Simulation summary

Compound, Space group, Case, Theory, Remark, Result
tantalum tetratelluride (TaTe4), "C2/c, no. 15", "Mn substitutional on Ta, substitution level 1/6", PET-OMat-S (machine-learned potential), -, energy of substitution 1.45 eV
MgSc3Fe8, "R3m, no. 160", "neutral Sc vacancy defect (next to 12 Fe, 3 Mg and 1 Sc), 36-atom simulation cell, with respect to the elemental phases", r2SCAN+rVV10, doubtful: it includes the strain energy of another functional's geometry, formation energy 3.58 eV
Ag2InGaGeO6, C2, -, r2SCAN, -, polycrystalline transverse sound velocity 2.293 km s⁻¹; Debye characteristic temperature from elastic data 321.7 K
MnOF2, "P2_1/c, no. 14", -, PBEsol+DMFT, -, long-time d-shell moment in the paramagnet (maximum over sites) 4.698 μB; largest instantaneous d-shell magnetic moment 4.734 μB
Cr4BiSe8, "R-3m, no. 166", "neutral Cr vacancy defect (site 1 of 2), 26-atom simulation cell, with respect to the elemental phases", r2SCAN+rVV10, doubtful: it includes the strain energy of another functional's geometry, formation energy 1.95 eV
ordered Ta2Ga0.5Al0.5C (11-20) surface, "P-6m2, no. 187", 4.6-Å-thick slab, r2SCAN, -, ⟨dNN⟩ 2.261 Å; distance between the top and bottom atomic planes of the slab 3.047 Å; shortest interatomic distance 2.055 Å
ordered Mg2Si0.75Ge0.25, "Pm-3m, no. 221", -, GW (G₀W₀@HSE06), -, computed bandgap 0.51 eV
Pt9ZnSn2, "P4/mmm, no. 123", "Bi substitutional on Sn, substitution level 1/8", r2SCAN+SOC, -, DOS near EF (about ±0.4 eV) 0.473 states/eV per atom
Ba3ScIr2O9, "P-3m1, no. 164", "Y substitutional on Ba (site 1 of 2), substitution level 1/6", r2SCAN, -, DOS near EF (about ±0.4 eV) 0.353 states/eV per atom; spin polarization ratio near the Fermi energy -67.54 %; total spin moment per cell 5 μB; largest on-site spin moment 0.921 μB
V3CrMn, Cmcm, -, r2SCAN, -, length of lattice vector a 4.082 Å; cell parameter along the b axis 14.55 Å; c-axis lattice parameter 4.081 Å; theoretical density 7.119 g/cm^3; ⟨dNN⟩ 2.473 Å; shortest interatomic distance 2.465 Å
Ta3Nb2C2N3, P3m1, "Hf substituting for Ta (site 1 of 3), 1 in 12", PBEsol, -, DOS near EF (about ±0.4 eV) 0.455 states/eV per atom
HfNbWC3, P3m1, "Sc substituting for Hf, 1 in 4", r2SCAN, -, length of lattice vector a 3.175 Å; c-axis lattice parameter 7.758 Å; average of the 6 shortest interatomic distances from the doping site 2.289 Å; relative variation of the volume per atom 0.077 %